Calculated properties

| Formula | Space group | Functional | Remark | NaAuPbTe$_2$–LiAuPbTe$_2$ mixing energy (P2/c endmembers as reference) [meV per atom] |
|---|---|---|---|---|
| NaLiAu$_2$Pb$_2$Te$_4$ | P2 | HSE06 | doubtful: it includes the strain energy of another functional's geometry | 3.152 |